Computed values

Compound, Symmetry, Method, Result
GaAlAg2Te4, I-4, DFT (PBEsol), Voigt–Reuss–Hill shear modulus 15.68 GPa; Young's modulus E in the Hill approximation 42.75 GPa; elastic modulus C11 67.91 GPa; elastic modulus C12 47.44 GPa; elastic modulus C13 44.72 GPa
Zn3Mg2S4Se, R3m, PET-OMat-S (machine-learned potential), Voigt–Reuss–Hill shear modulus 24.34 GPa; Young's modulus E in the Hill approximation 64.18 GPa; elastic modulus C11 93.60 GPa; elastic modulus C12 43.94 GPa; elastic modulus C13 36.29 GPa; elastic modulus C33 110.1 GPa